| Formula | Space group | System | Method | Result |
|---|---|---|---|---|
| ordered Ga0.25Al0.75As | P3m1, #156 | - | r2SCAN+rVV10 | atomic volume 22.7 A^3/atom |
| Sr2CuBi | Fm-3m, #225 | - | r2SCAN+rVV10 | net magnetic moment μ 0.00 μ_B/atom |
| Rb2Sn2O3 | R-3m, #166 | - | r2SCAN meta-GGA | ΔEf -1.57 eV atom⁻¹ |
| CuAu4Sn | R3, #146 | - | r2SCAN meta-GGA | ΔEf 0.01 eV atom⁻¹ |
| Au2SbAsTe2 | Cc, #9 | temperature: 600, bands: hse06, carriers: holes, doping: 19 | strained cells' levels (r2SCAN, without spin-orbit coupling) | hole deformation potential 2.0 eV |
| Rb5HoO4 | Pmmn | - | r2SCAN+rVV10 | K0 35 GPa |
| Ba3Bi2O | Pbam | temperature: 300, bands: hse06, doping: 20 | Boltzmann transport at a constant relaxation time (r2SCAN's bands fitted to HSE06's, with spin-orbit coupling) | S (p-type, 10²⁰ cm⁻³, 300 K, constant τ) 141 uV/K; hole m*_cond at p = 10²⁰ cm⁻³ and 300 K 0.85 m_0; Fermi surface complexity factor at 300 K for a hole concentration of 10²⁰ cm⁻³ 1.7; p-type power factor maximised over carrier concentration at 300 K for a 10 fs scattering time 6.7 μW/(cm K²); maximum p-type power factor along the best axis at 300 K (τ = 10 fs) 18.2 μW/(cm K²); p-type power factor anisotropy at 300 K (best-axis peak over worst-axis value at the same doping) 19.8 |
| Ba2TiTaO6 | Fm-3m | - | r2SCAN meta-GGA | ΔEf -3.33 eV atom⁻¹ |
| Sc7TiNb2N10 | R-3m | - | r2SCAN meta-GGA | atomic volume 10.9 A^3/atom |
| TlCaF3 | R3c, #161 | - | r2SCAN meta-GGA | calculated density 5.73 g/cc; energy above the convex hull of competing phases 35 meV/atom; E_coh 4.63 eV atom⁻¹ |
| NaBa4Be2Ti2B6O18Cl3 | P42nm, #102 | - | DFT (PBEsol) | atomic volume 14.2 A^3/atom |
| Sc3Zr2N5 | Immm, #71 | - | r2SCAN meta-GGA | ΔEf -2.13 eV atom⁻¹ |
| TiMoSi4 | F222, #22 | - | r2SCAN meta-GGA | modulus of rigidity (G) 135 GPa; Young modulus 322 GPa |
| Ba8Fe7GaSi4O28 | P2, #3 | compare: mixture | PBEsol against the same mixture relaxed again | PBEsol decomposition energy ΔE_decomp (compound minus competing-phase mixture) 25 meV/atom |
| CsNa2Sn3Sb3 | P3m1, #156 | temperature: 300 | r2SCAN+rVV10 | lattice thermal conductivity along the c axis at 300 K (BTE, r2SCAN) 0.57 W m⁻¹ K⁻¹ |
| DyRhZn2 | Fm-3m, #225 | - | DFT (PBEsol) | ΔEf -0.40 eV atom⁻¹ |